{"compound": "monoclinic DyScO2Se", "space_group": "P21/m, no. 11", "method": "HSE06", "remark": "4f levels left out", "computed lowest direct bandgap [eV]": 3.80}